Simulation summary

r2SCAN gives Sr_Pt^0 (4-fold site) in monoclinic Pt4Sr2Si3 (C2) (cell size N_atoms = 36) (remark: doubtful: the cells may differ in a second way, such as a distortion that only some of them made, so their differences needn't come from the stated change) a density of electronic states g(E) within roughly 0.4 eV on either side of the Fermi level of 0.428 states/eV per atom.
r2SCAN predicts that monoclinic Nb2Ti3C4(001) (C2/m) (film 6.5 angstroms in thickness) has a surface energy of 2.54 J m-2.
mBEEF predicts that Y_W in D019 Ir3W (25% Y-doped) has a density of electronic states g(E) within roughly 0.4 eV on either side of the Fermi level of 0.439 states/eV per atom.
HSE06 predicts that a neutral Pd-on-Ag antisite in ZrPd5Ag2 (I4/mmm) (32-atom cell, from the pure elements) (remark: doubtful: it includes the strain energy of another functional's geometry) has an E_form of -0.29 eV.